Compound & Space group & System & Method & Largest Br–ligand distance in the first coordination shell [angstrom] \\
\hline
C4Br4S3 & P-1 & -1.5% biaxial strain in the (010) plane & HSE06+D3 & 2.207 \\